First-principles data

Within r2SCAN+rVV10, a (011)-oriented CdSiAsP surface [I212121] is found to have a surface energy of 0.9 J/m².
CdPdSn2O6 [Cmmm] was studied in DFT-r2SCAN, where its electronic contribution to the dielectric constant from r2SCAN equals 5.07.
a (103)-oriented LaIn2 surface [Imma] was studied in DFT-r2SCAN, where its surface energy equals 0.8 J/m².
KIr3O6 [P63/m] was studied in DFT-r2SCAN (remark: the magnetic order is undecided), where its largest atomic magnetic moment equals 0.12 Bohr magnetons, its magnetization equals 0.05 T, its Fermi-level spin polarization magnitude equals 33 % and its energy gain of the FM state over the most stable alternative spin configuration equals 0.0 meV per magnetic atom.
Zn17Ti15N32 [P1] was studied in DFT-r2SCAN, where its calculated density equals 4.94 g cm⁻³, its E_hull (compound itself excluded from the hull) equals 45 meV atom⁻¹, its cohesive energy per atom equals 4.84 eV per atom and its DOS(EF) equals 0.13 per eV per atom.
Within DFT-HSE06, GdAcUO6 [P21/m] is found to have a calculated lowest direct bandgap of 3.33 eV.
SrW2O7 [P-1] was studied in DFT-HSE06, where its calculated lowest direct bandgap equals 0.61 eV.
Sr4Bi2O9 [P21/c] was studied in DFT-r2SCAN, where its K0 equals 106 GPa.